| Compound | Functional | Ge-H distance (broken bond, in the product) [Å] | Ge-H Mayer bond order (broken bond, in the product) | Rh-Ge distance (new bond in the product) [Å] | Rh-Ge Mayer bond order (new bond in the product) | Rh-H distance (new bond in the product) [Å] | Rh-H Mayer bond order (new bond in the product) |
|---|---|---|---|---|---|---|---|
| gas-phase oxidative addition Rh(EtCp)(CO) + GeH4 → RhH(EtCp)(GeH3)(CO) | ωB97X-D3(BJ) | 2.45 | 0.07 | 2.39 | 0.85 | 1.55 | 0.83 |